| Compound | Symmetry | System | Method | Average nearest-neighbour interatomic distance [angstrom] | Slab thickness between the outermost nuclei [angstrom] | Shortest interatomic contact [angstrom] |
|---|---|---|---|---|---|---|
| GaBAsSb | R3m | (11-20) surface, 7.7 Å film | DFT (PBEsol) | 2.188 | 6.593 | 2.009 |
| β-Cu2O7P2 | - | (1 1 0) surface plane, 10.4 Å slab | DFT (PBE) | 1.613 | 9.038 | 1.529 |